Computed values

orthorhombic K2Ni3F9 (Cmmm) by r2SCAN+U → magnetic moment 0.36 μB/atom
monoclinic Na3ICl2 (C2/c) by PBE → magnetic moment 0.00 μB/atom
hexagonal LiCuBe4 (P6_3mc) by r2SCAN → magnetic moment 0.00 μB/atom
rhombohedral Ca5Cu2S4 (R-3m) by r2SCAN → magnetic moment 0.00 μB/atom
trigonal NaMnPO4·3H2O (P3) by r2SCAN → magnetic moment 0.00 μB/atom
orthorhombic CsSrI2Cl (Pnma) by r2SCAN+rVV10 → magnetic moment 0.00 μB/atom
tetragonal Ho3Al2 (P4_2/mnm) by PBE (remark: 4f moments left out) → magnetic moment 0.00 μB/atom
TiRuGe (P-62m) by r2SCAN → magnetic moment 0.00 μB/atom
TlGaO2 (R32) by HSE06 → magnetic moment 0.00 μB/atom
triclinic ICl7 (P1) by rVV10 → magnetic moment 0.00 μB/atom
Cs2AgMoCl6 (Fm-3m) by r2SCAN → magnetic moment 0.00 μB/atom
orthorhombic Ti4Be3Si3 (Amm2) by r2SCAN → magnetic moment 0.00 μB/atom
hexagonal RuRh2B3 (P6_3/mmc) by r2SCAN → magnetic moment 0.00 μB/atom
orthorhombic Rb2Te3 (Immm) by r2SCAN+rVV10 → magnetic moment 0.00 μB/atom
triclinic Ba3MoB2O9 (P1) by PBE → magnetic moment 0.00 μB/atom
defect stannite zinc indium selenide (I-42m) by r2SCAN+rVV10 → magnetic moment 0.00 μB/atom